At the r2SCAN ΔSCF on r2SCAN+rVV10 geometries level, a surface Mo atom (bonded to H and 10 Mo, and to C of the adsorbate; level with the adsorbate-free surface's top heavy atom; one of 3 alike) beside intact adsorbed Hf(MeCp)2Me(OMe) on uncovered (110) face of molybdenum (coverage 0.65 per nm²) (remark: its lab check passed, but had no case like this; partly dissociated, with a bond stretched by over 18%; at best metastable, as a reacted form is lower) shows a core-level Mo 3d5/2 binding energy (from the Fermi level, calibrated to one measured line) of 227.66 eV, a core-level Mo 3d5/2 binding-energy shift (relative to the substrate's own line) of -0.23 eV, an initial-state part of the Mo 3d5/2 shift (relative to the substrate's own line) of -0.09 eV and a final-state (screening) part of the Mo 3d5/2 shift (relative to the substrate's own line) of -0.14 eV.